DFT results

| crystal | system | theory | remark | ¹¹⁵In NMR quadrupolar coupling parameter C_Q [MHz] |
|---|---|---|---|---|
| low-density non-crystalline InGaZnO4 (mass density 5.24 g/cm³) | In atom (bonded to 5 O; 3.74 Å from the defect) at an O vacancy holding two H (charge +2; as one H on metal and a hydroxyl; the missing O was bonded to 2 Ga and 1 Zn; nearest metals Ga at 1.7 Å, Ga at 1.9 Å, In at 4.0 Å, Ga at 4.0 Å and Zn at 4.2 Å) | HSE06 on r²SCAN geometries | such values missed their lab check, which had only other elements; a learned potential made the glass | 149 |